{"compound": "RhPt2Ni", "space_group": "P3m1", "system": "with the lattice vectors of RhCo2Ni", "method": "r2SCAN meta-GGA", "total magnetic moment per atom [Bohr magnetons per atom]": 0.5}
{"compound": "YbMn2Sb2", "space_group": "P-3m1", "method": "WC", "total magnetic moment per atom [Bohr magnetons per atom]": 0.0}
{"compound": "RbInNi2F10", "space_group": "Pmma", "method": "r2SCAN meta-GGA", "total magnetic moment per atom [Bohr magnetons per atom]": 0.0}
{"compound": "Mn3Al2Ge4O14", "space_group": "P321", "method": "PBE+U", "total magnetic moment per atom [Bohr magnetons per atom]": 0.2}